A sheet of PbSnO2 (P4/nmm) (3 layers) was studied in HSE06@PBE, where its calculated electronic band gap equals 1.50 eV.